Computed values

With DFT (PBEsol), we obtain for trigonal Ba₂Ga₂Sr in P3̄m1 a density of states N(E) averaged over approximately E_F ± 0.2 eV of 0.767 states/eV per atom, a modulus of rigidity (Hill average) of 8.87 GPa, a Young's modulus E in the Hill approximation of 23.02 GPa, a stiffness matrix element C11 of 31.15 GPa, a stiffness matrix element C12 of 18.83 GPa and a stiffness matrix element C13 of 9.87 GPa.

With HSE06 hybrid DFT, we obtain for tetragonal ordered PtGa₀.₂₅Al₀.₇₅ in P4/mmm a density of states N(E) averaged over approximately E_F ± 0.2 eV of 0.275 states/eV per atom.

With optPBE-vdW, we obtain for trigonal S₅TeZr₃ in P3m1 (under 3 GPa) a density of states N(E) averaged over approximately E_F ± 0.2 eV of 0.225 states/eV per atom.

Calculations on cubic AlSnTa₆ in Pm3̄ (keeping the Ta₆AlGe lattice) with HSE06 hybrid DFT yield a density of states N(E) averaged over approximately E_F ± 0.2 eV of 1.091 states/eV per atom.

Calculations on Mo2RuAl in P4mm (on the lattice of Mo2RuCu) with TM yield a density of states N(E) averaged over approximately E_F ± 0.2 eV of 0.758 states/eV per atom and a ⟨v_F⟩ of 3.312 10⁵ m/s.

Calculations on tetragonal Au₄Ti in I4/m (+0.75% uniaxial strain parallel to [100]) with HSE06 hybrid DFT yield a density of states N(E) averaged over approximately E_F ± 0.2 eV of 0.322 states/eV per atom, a ΔE vs. the undeformed cell of 0.192 meV/atom and a σ (uniaxial, tension positive) of 0.602 GPa.

Calculations on tetragonal AlMnV in I4mm with DFT (PBEsol) yield a density of states N(E) averaged over approximately E_F ± 0.2 eV of 0.920 states/eV per atom, a ⟨v_F⟩ of 2.292 10⁵ m/s, a modulus of rigidity (Hill average) of 98.41 GPa, a Young's modulus E in the Hill approximation of 251.8 GPa, a stiffness matrix element C11 of 340.4 GPa and a stiffness matrix element C12 of 123.9 GPa.

Calculations on tetragonal GeLaPRu₂ in I4mm with HSE06 hybrid DFT yield a density of states N(E) averaged over approximately E_F ± 0.2 eV of 0.332 states/eV per atom.

Calculations on hexagonal titanium diboride (under biaxial strain of +2.4% in the (101̄0) plane) with r2SCAN-L yield a density of states N(E) averaged over approximately E_F ± 0.2 eV of 0.147 states/eV per atom, a ΔE vs. the undeformed cell of 17.74 meV/atom and an avg. in-plane stress (+ = tension) of 13.71 GPa.

With r2SCAN meta-GGA, we obtain for rhombohedral As₂PbZn in R3m (keeping the ZnSnAs₂ lattice) a density of states N(E) averaged over approximately E_F ± 0.2 eV of 0.093 states/eV per atom.

With LDA+SOC, we obtain for ScAgAu in I4mm a density of states N(E) averaged over approximately E_F ± 0.2 eV of 0.384 states/eV per atom.

With DFT (PBEsol), we obtain for Sc2NiAs in Amm2 (-1% biaxial strain in the (001) plane) a density of states N(E) averaged over approximately E_F ± 0.2 eV of 0.668 states/eV per atom, a ⟨v_F⟩ of 2.639 10⁵ m/s, a ΔE vs. the undeformed cell of 2.361 meV/atom and an avg. in-plane stress (+ = tension) of -2.222 GPa.

With TM, we obtain for rhombohedral AsB₄N₂P in R3m (uniaxial ε_[0001] = -1.5%, ε_⊥ = 0) a density of states N(E) averaged over approximately E_F ± 0.2 eV of 0.026 states/eV per atom.

With optB88-vdW, we obtain for cubic InPd₂ in Fd3̄m (keeping the Ni₂In lattice) a density of states N(E) averaged over approximately E_F ± 0.2 eV of 0.588 states/eV per atom.

With LDA+SOC, we obtain for ScZrRhCu in F-43m (+2.25% biaxial strain in the (001) plane) a density of states N(E) averaged over approximately E_F ± 0.2 eV of 0.791 states/eV per atom and a ⟨v_F⟩ of 3.666 10⁵ m/s.

With MS-PBEl, we obtain for cubic MoPdTiZr in F4̄3m (keeping the ZrTiMoCu lattice) a density of states N(E) averaged over approximately E_F ± 0.2 eV of 0.435 states/eV per atom and a ⟨v_F⟩ of 3.843 10⁵ m/s.

With HSE06 hybrid DFT, we obtain for hexagonal AuZn₄Zr in P6/mmm a density of states N(E) averaged over approximately E_F ± 0.2 eV of 0.357 states/eV per atom, a modulus of rigidity (Hill average) of 42.09 GPa, a Young's modulus E in the Hill approximation of 111.5 GPa, a stiffness matrix element C11 of 185.1 GPa, a stiffness matrix element C12 of 58.11 GPa and a stiffness matrix element C13 of 75.04 GPa.

With r2SCAN+SOC, we obtain for cubic AgRuSnZn in F4̄3m (keeping the RuRhZnSn lattice) a density of states N(E) averaged over approximately E_F ± 0.2 eV of 0.486 states/eV per atom and a ⟨v_F⟩ of 6.435 10⁵ m/s.

With r2SCAN+SOC, we obtain for Au in Fm-3m (-1.5% uniaxial strain along [001]) a density of states N(E) averaged over approximately E_F ± 0.2 eV of 0.281 states/eV per atom, a ⟨v_F⟩ of 13.57 10⁵ m/s, a direction-averaged Drude plasma frequency of 8.913 eV, a bare in-plane plasma frequency ω_p,ab of 8.929 eV, an intraband plasma energy for polarisation parallel to the c axis of 8.880 eV and a ⟨ρλ⟩ (orientational average) of 8.486 10⁻¹⁶ Ω m². In the lab, unstrained Au (Fm-3m) shows a plasma energy of 9 eV (Drude, interband term separate), a plasma energy of 8.83 eV (optical constants) and a plasma energy of 9.02 eV (Drude fit to measurements, epsilon infinity taken as 1).

Calculations on orthorhombic CdPd in Pnma with rev-vdW-DF2 yield a density of states N(E) averaged over approximately E_F ± 0.2 eV of 0.404 states/eV per atom.

With BEEF-vdW, we obtain for Ag4AuSn in C2 a density of states N(E) averaged over approximately E_F ± 0.2 eV of 0.283 states/eV per atom.

Calculations on tetragonal AgF₅Rb₂ in P4/mmm with PBEsol+D3(BJ) yield a density of states N(E) averaged over approximately E_F ± 0.2 eV of 0.659 states/eV per atom.

With optB88-vdW, we obtain for Sc3GaO in Pmmm a density of states N(E) averaged over approximately E_F ± 0.2 eV of 0.556 states/eV per atom.

Calculations on tetragonal AgAlZr₂ in P4/mmm with DFT (PBEsol) yield a density of states N(E) averaged over approximately E_F ± 0.2 eV of 0.784 states/eV per atom, a ⟨v_F⟩ of 3.694 10⁵ m/s, a modulus of rigidity (Hill average) of 50.06 GPa, a Young's modulus E in the Hill approximation of 131.0 GPa, a stiffness matrix element C11 of 149.9 GPa and a stiffness matrix element C12 of 88.09 GPa.